Simulation summary

ReSTe (space group R3m), at 2 GPa
functional: rSCAN
density of states within about 0.2 eV of the Fermi energy: 0.694 states/eV per atom
average band velocity magnitude at EF: 3.485 10⁵ m/s